{"formula": "K2ZrRuO6", "sg": "Amm2, orthorhombic", "xc": "HSE06", "density of states within about 0.2 eV of the Fermi level [states/eV per atom]": 0.179}